Computed values

## ReW₂Ti [Immm, #71], (1 0 3)-oriented surface
r²SCAN results
surface energy γ: 3.57 J/m²

## Zn₁₈Mg₁₇PbSe₁₈S₁₈ [P3m1, #156], (11-20)-oriented surface
r²SCAN results
surface energy γ: 0.49 J/m²

## Sc4HfN4 [R-3m], (10-17) surface
DFT-LDA results
surface energy γ: 1.75 J/m²

## NbAgCs₂S₄ [Fddd, #70], (0 1 3)-oriented surface
r²SCAN results
surface energy γ: 0.18 J/m²

## CdSe [P63mc], (10-13) surface
r²SCAN+rVV10 results
remark: may be polar
surface energy γ: 0.84 J/m²

## beta-NaFeO2-type zinc germanium nitride, (1 1 0)-oriented surface
r²SCAN results
surface energy γ: 1.80 J/m²

## YIr3Ga2 [P6/mmm], (20-21) surface
r²SCAN results
surface energy γ: 1.64 J/m²

## Rh₅Fe₁₁ [P4/mmm, #123], (0 0 1)-oriented surface
r²SCAN results
surface energy γ: 2.64 J/m²

## ThCr2Si2-type Co₂SrSi₂ [I4/mmm, #139], (1 0 5)-oriented surface, nonmagnetic calculation
r²SCAN results
surface energy γ: 1.40 J/m²

## Sc7Ni2Te2 [Imm2], (031) surface
r²SCAN results
surface energy γ: 1.04 J/m²

## YNiP [P63/mmc], (10-14) surface, no spin
r²SCAN results
surface energy γ: 1.44 J/m²

## Ta₂Cu₃Tl₃S₈ [C2, #5], (1 0 0)-oriented surface
r²SCAN results
surface energy γ: 0.13 J/m²

## NbTi₂C [C2/m, #12], (1 1 -2)-oriented surface
r²SCAN results
surface energy γ: 1.95 J/m²

## Sr4Cu2O7 [P21/c], (10-4) surface
r²SCAN results
surface energy γ: 0.90 J/m²

## GaInAg₂Se₄ [I-4, #82], (1 2 1)-oriented surface
r²SCAN+rVV10 results
surface energy γ: 0.58 J/m²

## defect chalcopyrite cadmium gallium telluride, (1 0 2)-oriented surface
r²SCAN+rVV10 results
surface energy γ: 0.50 J/m²

## WSm₃O₇ [C222₁, #20], (0 1 1)-oriented surface
r²SCAN results
remark: may be polar
surface energy γ: 0.94 J/m²

## Ga₂Zr [I4₁/amd, #141], (1 1 4)-oriented surface
r²SCAN+rVV10 results
surface energy γ: 1.68 J/m²

## Co9Ge4B2 [I-42m], (110) surface
RPBE results
surface energy γ: 1.32 J/m²

## Ag₃SiTe₄ [I-42m, #121], (1 0 1)-oriented surface
r²SCAN+rVV10 results
remark: perhaps lowered by a distortion
surface energy γ: 0.38 J/m²

## Sc₂BaO₂ [I4/mmm, #139], (1 0 7)-oriented surface
r²SCAN+rVV10 results
surface energy γ: 0.85 J/m²

## Ga₅Ba₅Sb [P-6m2, #187], (10-11)-oriented surface
r²SCAN results
surface energy γ: 0.55 J/m²

## IrSc₂O₆ [P4₂/mnm, #136], (1 1 0)-oriented surface
r²SCAN results
surface energy γ: 0.98 J/m²

## Ac₂Ca₅ [I4/mmm, #139], (1 1 0)-oriented surface
r²SCAN results
surface energy γ: 0.55 J/m²

## UAgF₆ [P4₂/mcm, #132], (1 0 3)-oriented surface
r²SCAN+rVV10 results
remark: perhaps lowered by a distortion
surface energy γ: 0.35 J/m²

## Cr₄Al₃Mg₄LuS₁₆ [P2/m, #10], (1 1 1)-oriented surface
r²SCAN results
remark: may be polar
surface energy γ: 0.81 J/m²

## Sn₅Ti₅O₁₄ [P1, #1], (0 1 0)-oriented surface
GGA-PBEsol results
remark: may be polar
surface energy γ: 0.51 J/m²

## UAl₄ (uranium tetraaluminide) [Imma, #74], (1 0 3)-oriented surface
r²SCAN results
surface energy γ: 1.41 J/m²

## CaMg7Zn4O12 [P3m1], (01-11) surface
r²SCAN results
surface energy γ: 0.90 J/m²

## CaGa(HPO₄)(PO₄)·2H₂O [P2₁, #4], (0 0 1)-oriented surface
r²SCAN+rVV10 results
surface energy γ: 0.64 J/m²

## Cu₄BaS₄ [I4/m, #87], (1 1 0)-oriented surface
r²SCAN results
surface energy γ: 0.46 J/m²

## ReBi₁₆Lu₁₅O₄₈ [P1, #1], (0 1 1)-oriented surface
r²SCAN results
surface energy γ: 0.75 J/m²